Formula & Space group & Case & Functional & Electron affinity [eV] \\
\hline
Ca4P2O & I4/mmm & (103) surface, ending in half a plane of Ca over P, from the bulk band edges & r²SCAN & 0.50 \\